Calculated properties

formula; symmetry; system; theory; remark; specific surface energy [J/m²]
SiH2S; Amm2; (140) facet; r2SCAN+rVV10; -; 0.13
Nb12InSi4C6Bi; P-6; (0001) facet; DFT (r2SCAN); -; 1.36
HfZnGa5P7; C222; (041) facet; DFT (r2SCAN); may be polar; 1.01
Cs2NaYBr6; P21/c; (112) surface; DFT (r2SCAN); -; 0.19
TiW7; P4/mmm; (100) surface; DFT (r2SCAN); -; 3.38
LuAg3Sb2S6; R3; (0001) facet; r2SCAN+rVV10; -; 0.44
Ba3Ca4H12BrCl; P-6; (11-21) facet; DFT (r2SCAN); -; 0.47
Sr3SnSeS3; R3m; (21-31) facet; DFT (r2SCAN); -; 0.48
Cs2NaBiO3; P213; (100) facet; DFT (r2SCAN); -; 0.31
double perovskite Ca2GaNbO6; -; (112) facet; DFT (r2SCAN); -; 1.37
pyrochlore Hg2Nb2O7; -; (110) facet; DFT (r2SCAN); -; 1.59
Cs2La4Th2Ge5Se7; P1; (001) facet; DFT (PBEsol); -; 0.20
Ag3TaTe4; Pm; (100) facet; DFT (r2SCAN); -; 0.04
TlCuMg17Cd5S24; P1; (221) facet; DFT (r2SCAN); -; 0.61
tausonite (SrTiO3); -; (100) facet; DFT (r2SCAN); -; 1.34
LaNb3O9; Pna21; (010) facet; DFT (r2SCAN); -; 0.88